Q: What does HSE06 give for Hf$_2$Ti$_2$CrN$_4$ in Cm, #8 (remark: doubtful: it includes the strain energy of another functional's geometry)?
A: The mixing energy relative to Ti$_4$CrN$_4$ and Hf$_4$CrN$_4$ in the I4/m structure is 30.16 meV/atom.